First-principles data

At the r2SCAN level, an O atom (bonded to 4 Zn; 2.65 Å from the defect) at interstitial H (charge -1; as H on metal; nearest metals Zn at 1.9 Å, In at 1.9 Å, Zn at 2.2 Å, Zn at 2.5 Å and Zn at 3.2 Å) in amorphous In-Ga-Zn oxide (In:Ga:Zn = 1:1:4) (remark: not checked against measurements; a learned potential made the glass; usually not the lowest form at this charge; includes a lasting rearrangement of the glass; without the cell's charged background, about 0.2 eV higher per unit of positive charge; with the core hole its sign may differ) shows an O 1s XPS binding energy shift (initial-state approximation) referenced to the mean of all O sites in the defect-free film of -0.60 eV and an O 1s BE shift (initial state only, same atom, defective minus pristine) of -0.24 eV. According to r2SCAN, an O atom (bonded to 2 In and 2 Ga; 3.26 Å from the defect) at an O vacancy holding one H (charge -1; as H on metal; the missing O was bonded to 4 In; nearest metals In at 2.0 Å, In at 2.2 Å, In at 2.4 Å, In at 2.6 Å and Ga at 3.4 Å) in amorphous indium gallium oxide with an atomic In:Ga ratio of 2:1 (remark: not checked against measurements; a learned potential made the glass; it may ionize in a larger cell; metals trap two of the electrons, and in HSE06 such forms are almost never as stable as charge +1; includes a lasting rearrangement of the glass; without the cell's charged background, about 0.2 eV higher per unit of positive charge; with the core hole its sign may differ) has an O 1s XPS binding energy shift (initial-state approximation) referenced to the mean of all O sites in the defect-free film of 0.46 eV and an O 1s BE shift (initial state only, same atom, defective minus pristine) of 0.47 eV. At the r2SCAN level, an O atom (bonded to 2 In and 2 Ga; 3.49 Å from the defect) at an O vacancy holding one H (charge -1; as H on metal; the missing O was bonded to 2 In, 1 Ga and 1 Zn; nearest metals In at 1.8 Å, In at 2.2 Å, Ga at 2.4 Å, Zn at 2.8 Å and Zn at 3.4 Å) in a-InGaZnO (In:Ga:Zn = 2:1:3) (remark: not checked against measurements; a learned potential made the glass; it may ionize in a larger cell; metals trap two of the electrons, and in HSE06 such forms are almost never as stable as charge +1; includes a lasting rearrangement of the glass; without the cell's charged background, about 0.2 eV higher per unit of positive charge; with the core hole its sign may differ) shows an O 1s XPS binding energy shift (initial-state approximation) referenced to the mean of all O sites in the defect-free film of -0.26 eV and an O 1s BE shift (initial state only, same atom, defective minus pristine) of -0.04 eV. According to r2SCAN, an O atom (bonded to 1 Ga and 3 Zn; 2.73 Å from the defect) at interstitial H (charge -1; as H on metal; nearest metals Zn at 1.7 Å, Zn at 1.7 Å, Ga at 3.1 Å, Ga at 3.2 Å and Ga at 3.4 Å) in amorphous Ga-Zn oxide (Ga:Zn = 1:1) (remark: not checked against measurements; a learned potential made the glass; usually not the lowest form at this charge; without the cell's charged background, about 0.2 eV higher per unit of positive charge; with the core hole its sign may differ) has an O 1s XPS binding energy shift (initial-state approximation) referenced to the mean of all O sites in the defect-free film of -0.41 eV and an O 1s BE shift (initial state only, same atom, defective minus pristine) of -0.33 eV.